Simulation summary

Nb6MoCr (100) surface (space group I4/mmm, #139), 4.5 Å film / optPBE-vdW (remark: doubtful) / density of states within about 0.2 eV of the Fermi level 1.380 states/eV per atom
Ir5Rh4 (100) surface (space group I4/mmm, #139), 12.1 Å film / r2SCAN / density of states within about 0.2 eV of the Fermi level 1.209 states/eV per atom
Ag2AsS3 (010) surface (space group Imm2, #44), 22.8 Å film / LDA / density of states within about 0.2 eV of the Fermi level 0.410 states/eV per atom
TiPtAu (110) surface (space group I4mm, #107), 4.7 Å film / HISS+SOC / density of states within about 0.2 eV of the Fermi level 0.388 states/eV per atom
TaMo (110) surface (space group I4/mmm, #139), 8.0 Å film / HSE06 / density of states within about 0.2 eV of the Fermi level 0.765 states/eV per atom
TaW2Mo4 (space group Cm, #8) / HSE06 / density of states within about 0.2 eV of the Fermi level 0.359 states/eV per atom
AgZnGa (11-20) surface (space group P3m1, #156), 8.8 Å film / HSE06 / density of states within about 0.2 eV of the Fermi level 0.247 states/eV per atom
HfVGe (100) surface (space group P4/nmm, #129), 7.3 Å film / vdW-DF3-opt1 / density of states within about 0.2 eV of the Fermi level 0.981 states/eV per atom
V3P (110) surface (space group I-4, #82), 13.1 Å film / HSE06 / density of states within about 0.2 eV of the Fermi level 0.465 states/eV per atom
MgY2Au, (110) film, about 8 Å thick, with Cu for the outermost Au / r2SCAN (remark: doubtful) / density of states within about 0.2 eV of the Fermi level 0.941 states/eV per atom
U2BiN2 (101) surface (space group I4/mmm, #139), 11.0 Å film / r2SCAN / density of states within about 0.2 eV of the Fermi level 0.519 states/eV per atom / spin polarisation near the Fermi level 76.76 % / largest spin moment on one atom 1.508 μB
TaNb2W2Mo (010) surface (space group Amm2, #38), 6.8 Å film / r²SCAN+SOC / density of states within about 0.2 eV of the Fermi level 0.938 states/eV per atom
Au2Zn3 (0001) surface (space group P-3m1, #164), 10.6 Å film / HSE06 (remark: doubtful) / density of states within about 0.2 eV of the Fermi level 0.281 states/eV per atom
Sc3BC3 (space group P4/mmm), (110) surface, 11.7 Å film / MGGAC / density of states within about 0.2 eV of the Fermi level 0.136 states/eV per atom
tetragonal Heusler FeRh2Sn / PBEsol / density of states within about 0.2 eV of the Fermi level 0.796 states/eV per atom / mean Fermi velocity 2.891 10⁵ m/s / spin polarisation near the Fermi level -60.57 % / largest spin moment on one atom 3.101 μB
Ta10W (001) surface (space group C2/m, #12), 6.2 Å film / HSE06 / density of states within about 0.2 eV of the Fermi level 0.824 states/eV per atom